{"compound": "F3MnO3V", "space_group": "R3", "method": "PBEsol", "calculated band gap [eV]": 1.08}
{"compound": "rock-salt barium oxide", "method": "r2SCANh", "volume per atom [Å3/atom]": 21.2}
{"compound": "Cs2F4Pd", "space_group": "I4/mmm", "method": "r2SCAN", "highest magnetic moment on any atom [Bohr magnetons]": 1.27, "saturation magnetization [T]": 0.00, "E(lowest non-FM order) − E(FM) [meV per magnetic atom]": -252}
{"compound": "KPaF6", "space_group": "P-31c", "method": "HSE06", "calculated smallest valence-to-conduction band separation at the same k-point [eV]": 7.02}
{"compound": "elpasolite-type F6FeK2Li", "space_group": "Fm-3m", "method": "r2SCAN+U", "volume per atom [Å3/atom]": 12.7}
{"compound": "BaGaSn", "space_group": "P3m1", "method": "r2SCAN+rVV10", "net magnetic moment μ [μ_B/atom]": 0.00}
{"compound": "AlNpTc2", "space_group": "Fm-3m", "method": "r2SCAN", "volume per atom [Å3/atom]": 16.4}
{"compound": "InS2Ta", "space_group": "P6_3/mmc", "method": "r2SCAN", "G [GPa]": 29, "E-modulus [GPa]": 74}
{"compound": "AsCoFeO5", "space_group": "C2/c", "method": "HSE06", "net magnetic moment μ [μ_B/atom]": 0.00}
{"compound": "SrPd2Si2", "space_group": "I4/mmm", "method": "PBEsol", "volume per atom [Å3/atom]": 18.1}
{"compound": "ThMgSn", "space_group": "I4/mmm", "method": "r2SCAN", "formation enthalpy [eV atom⁻¹]": -0.53}
{"compound": "BaCo2P4", "space_group": "I4/mmm", "method": "r2SCAN", "mass per unit volume [g/cm³]": 5.22, "formation energy with respect to competing phases [meV per atom]": 69, "cohesive energy of the solid [eV atom⁻¹]": 4.26, "total DOS at the Fermi energy [per eV per atom]": 0.47}